{"compound": "elementary step *HCl → *Cl + *H on the Si/Ti-terminated (0001) surface of Ti5Si3", "method": "r²SCAN+rVV10//rev-vdW-DF2", "remark": "not checked against measurements; run without spin, with rev-vdW-DF2's change with spin added; the program warned about an electronic state", "reaction energy (each species adsorbed separately) [eV]": -3.88}
{"compound": "α-cristobalite SiO2(101) with 4.9 F per nm²", "system": "ligand transfer F* + B(CH3)3 → CH3* + BF(CH3)2, which hands CH3 to a top Si atom (originally bonded to 3 O and 1 F), 1.63 nm² cell", "method": "ωB97M-V//r²SCAN+rVV10 with a CCSD(T) cluster correction", "remark": "r2SCAN+rVV10 missed its lab check on barriers", "activation barrier (from the adsorbed state) [eV]": 1.99, "transition-state energy (relative to the separated reactants) [eV]": 1.67, "reverse barrier (from the adsorbed products) [eV]": 2.22, "overall barrier (largest rise from any state to a later one, desorption included) [eV]": 1.99}
{"compound": "amorphous HfO2 with 6.7 OH per nm²", "system": "band of the bend of OH bonded to two Hf (mixed with the antisymmetric Hf-O stretch of OH bonded to two Hf; the 5th highest in wavenumber of 6 such; 3 modes per cell) at the reacting site before the step O-H* + O-HfCl3* → (O)2HfCl2* + HCl (earlier: HfCl4 binds at O-H and loses Cl as HCl), 1.2 nm² cell", "method": "PBEsol", "remark": "not checked against measurements; one small patch, and a learned potential made the glass", "infrared intensity (per cell, field normal to the surface) [km/mol]": 68}
{"compound": "reaction MoCp(CO)2(NO)* + O* → Mo(cyclo[CCHCHCHCH])(CO)2(NO)* + OH* on Mo(321)", "method": "harmonic transition-state theory on r²SCAN+rVV10//rev-vdW-DF2", "remark": "the same calculation in rev-vdW-DF2 missed its lab check on barriers; an adsorbate's ring lies on the surface, and has nearly left its metal", "log10 of the backward rate constant in s⁻¹ (300 °C, per site at unit coverages)": -3.7}